Simulation summary

* α-AlF3(01-12) at its fivefold site, reaction Al* + 3 F* + Hacac(g) → Al vacancy + AlF2(acac)(g) + HF(g) at a top Al atom (originally bonded to 5 F), 1.92 nm² cell: HSE06-D3(BJ)//r2SCAN+rVV10 (remark: r2SCAN+rVV10 missed its lab check on which materials etch) total reaction energy per atom removed 4.04 eV
* HfF$_{4}$ surface with (100) orientation, reaction Hf* + 4 F* + 3 SiH4(g) → Hf vacancy + HfH3F(g) + 3 SiH3F(g) at a top Hf atom (originally bonded to 6 F), 1.52 nm² cell: RPBE//r2SCAN+rVV10 (remark: r2SCAN+rVV10 missed its lab check on which materials etch) total reaction energy per atom removed 4.37 eV
* fluorinated (0001)-oriented alpha-phase Al$_{2}$O$_{3}$, fluorine areal density 10.2×10¹⁴ cm⁻², reaction Al* + 3 F* + 3 HNMe2(g) → Al vacancy + Al(NMe2)3(g) + 3 HF(g) at a top Al atom (originally bonded to 3 F and 3 O), in a rebuilt form of the surface, 1.37 nm² cell: rev-vdW-DF2//r2SCAN+rVV10 (remark: r2SCAN+rVV10 missed its lab check on which materials etch; the starting site has a lower form; the surface has many rebuilt forms, and lower ones may exist) total reaction energy per atom removed 7.05 eV